Simulation summary

P-4m2 GaAlAs2 doped with 1.4×10²¹ cm⁻³ Mg (12.5% of the Ga sites) (long-range-ordered alloy, periodic impurities in the neutral charge state, lattice vectors from r2SCAN before doping, defect point group -42m) was studied in r2SCAN (remark: not checked against measurements), where its interatomic distance from Mg averaged over its first nearest neighbors (1NN) equals 2.551 Å, its distance of Mg from the ideal lattice position equals 0.00 Å and its mean radius R_1 of the replaced atom's first coordination shell in the dopant-free host equals 2.460 Å.